According to rev-vdW-DF2, a sheet of WSSe in Pmma (2 layers) has an electron band mass of 0.43 m0. At the HSE level, Ag substituting for Al (6-fold site) in Ca2Al2O5 in Ima2 (12.5% Ag) shows a calculated widest DOS gap near the Fermi level EF of 2.750 eV and a calculated energy separation between the highest filled and lowest empty states of 2.612 eV. According to r²SCAN, a neutral P vacancy defect in hexagonal sodium phosphide (24-atom cell, P-rich) has an E_f of 3.35 eV. According to r²SCAN, a neutral Ni-on-Ge antisite defect in rhombohedral Ni3Mn2Ge in R-3m, rhombohedral (24-atom cell, from the pure elements) has an E_f of 1.01 eV. According to HSE03, Li substituting for Ni (site 2 of 2) in CoNi3Al4 in Pmmm (1 in 12) (remark: doubtful: the cells may be in different spin or electronic states, so their differences needn't come from the stated change) has a N(E) within ~0.4 eV of EF of 0.248 states/eV per atom and a total spin moment ms of the cell of 7.652 μB. According to PBEsol+DMFT, trigonal RuVBaO6 in P312, trigonal (remark: not the ground state) has a largest long-lived d-shell local moment in the paramagnetic state of 2.242 μB and a largest instantaneous d-electron local moment of 2.589 μB. According to r²SCAN, Bi on the Ca site in tetragonal CaCsHF2 in P4/mmm, tetragonal (1 in 6) has a lattice parameter c of 4.506 angstrom, a doped-site bond distance d_avg, averaged over the 6 nearest neighbours of 2.424 angstrom and a ΔV_atom/V_atom of 3.924 %. According to r2SCAN+rVV10+SOC, Cd substituting for Sb in SnSbAs2 in R3m (1 in 7) (remark: doubtful: it includes the strain energy of another functional's geometry) has a substitution energy of -0.10 eV. According to GGA-PBEsol, a neutral C interstitial in hexagonal Pd3Mn in P63/mmc, hexagonal (24-atom cell) has a N(E) within ~0.4 eV of EF of 0.895 states/eV per atom, a spin polarization near the Fermi level of 12.59 %, a total spin moment ms of the cell of 25.69 μB and a maximum local spin moment of 3.904 μB. At the r²SCAN level, Fe on the Ni site in monoclinic PtNiLa2O6 in C2/m, monoclinic (1 in 4) (remark: not the ground state) shows a total spin moment ms of the cell of 10 μB and a maximum local spin moment of 3.607 μB. At the r²SCAN level, Pd on the W site in D019 Ir3W (1 in 6) shows a substitution energy of 1.97 eV. According to r²SCAN, a film with its surfaces parallel to the (311) planes of Ag (silver) (about 10 Å thick, with Pd for the outermost Ag) has a calculated bandgap energy of 0.00 eV. At the HSE level, the (010) face of monoclinic Ba2SiO4 (barium orthosilicate) in P21/m, monoclinic (14.2 Å film) shows an electron affinity χ of 1.44 eV. According to GGA-PBEsol, the (11-20) face of rhombohedral Cr2AlC (chromium aluminum carbide) in R-3m, rhombohedral (4.2 Å film) has a net spin moment of 0.80 μB per atom. According to r²SCAN, Au on the Pd site in monoclinic Al8Pd4Sr in C2/m, monoclinic (1 in 8) has an a-axis length of 10.45 angstrom, a unit-cell parameter b of 8.929 angstrom, a lattice parameter c of 5.426 angstrom, a doped-site bond distance d_avg, averaged over the 10 nearest neighbours of 2.736 angstrom and a ΔV_atom/V_atom of 0.774 %. According to MACE-MPA-0 (machine-learned potential), Pt4Cu in I4/m has an elastic stiffness c44 of 83.99 GPa, a Poisson's ratio (Hill) of 0.372, a longitudinal sound velocity vl (polycrystalline) of 4.079 km s⁻¹, a speed of sound (shear waves, polycrystal) of 1.841 km s⁻¹ and an elastic-constant Debye temperature TD of 250.9 K. According to r²SCAN, Ni on the Cu site in tetragonal CuHf3 in P4/mmm, tetragonal (1 in 8) has a N(E) within ~0.4 eV of EF of 0.864 states/eV per atom. According to MS-B86bl, tetragonal Al2Ag2Ba in I4/mmm, tetragonal has a N(E) within ~0.4 eV of EF of 0.542 states/eV per atom. At the GGA-PBEsol level, tetragonal AuHf2Si2 in P4/mbm, tetragonal shows a formation energy from the elements of -0.72 eV per atom. At the r²SCAN level, LaYNb2O8 in I-4 shows a volume of 13.2 Å3/atom. According to r²SCAN, F on the O site (3-fold site) in monoclinic RhLi2K2O4 in C2/m, monoclinic (1 in 16) has a substitution energy of -1.52 eV. According to HSE, a neutral vanadium vacancy defect in a sheet of VPO5 (vanadyl phosphate) (28-atom cell) (remark: doubtful) has a valence band maximum below the vacuum level of 8.91 eV. According to DFT-LDA, the (010) face of monoclinic Sr5Si4 in C2/m, monoclinic (4.8 Å film) (remark: doubtful: it includes the strain energy of another functional's geometry) has a surface formation energy of 0.94 J/m2. At the HSE level, a neutral La vacancy defect in tetragonal CuAgLaGe2 in I-4m2, tetragonal (25-atom cell) shows a N(E) within ~0.4 eV of EF of 0.271 states/eV per atom.